MACE-MPA-0 (machine-learned potential) run on orthorhombic Co2Cu4AgPt [Pmm2] (remark: without LO-TO splitting) finished: highest zone-center phonon frequency = 222 cm⁻¹
MACE-MPA-0 (machine-learned potential) run on tetragonal Ba6Bi3N2 [I4/mmm] (remark: without LO-TO splitting) finished: highest zone-center phonon frequency = 310 cm⁻¹
PET-OMat-S (machine-learned potential) run on Ag2CuSnS4 [I-42m] (remark: without LO-TO splitting) finished: highest zone-center phonon frequency = 298 cm⁻¹
DFT (LDA) run on triclinic ScSeTe [P-1] (remark: without LO-TO splitting) finished: highest zone-center phonon frequency = 262 cm⁻¹